Formula; Symmetry; Method; Minimum optical phonon frequency ω_min at the Γ point (imaginary modes negative) [cm-1]
Ta2WV; P4/mmm; PET-OMAD-S (machine-learned potential); 97.11